CHf2N4 [#164], (0001) surface, terminated by N over Hf, from the bulk band edges by DFT-HSE06 -> E_vac − E_CBM 3.56 eV